Crystal; Symmetry; Functional; Result
gadolinium tungsten oxide (Gd2W4O15); P21/c; HSE06, on the structure from r²SCAN+U+rVV10, of the electrons alone, at long wavelengths; "birefringence Δn 0.052; refractive index n 1.797"
orthorhombic MoBi2O6; -; DFT-r2SCAN; heat of formation -1.75 eV atom⁻¹